1. AlN, substitutional rhenium impurity at the aluminum site (Re_Al), charge state +2, 2 unpaired electrons, free-carrier scattering neglected, defect concentration 1 × 10²⁰ cm⁻³, directionally averaged: r²SCAN + T-matrix and Boltzmann transport (remark: this method missed its lab check on dopants that give free carriers; the defect's scattering is probably a little low; leaves out scattering by the defect's spin or reorientation) reduction of the lattice thermal conductivity at 300 K 71 %, added thermal resistivity at 300 K 7.0 m K/kW
2. MgO, substitutional calcium impurity at the magnesium site (Ca_Mg), defect conc. 1E20/cm³, charge 0: r²SCAN + T-matrix and Boltzmann transport (remark: this method missed its lab check) reduction of the lattice thermal conductivity at 300 K 12 %, added thermal resistivity at 300 K 2.5 m K/kW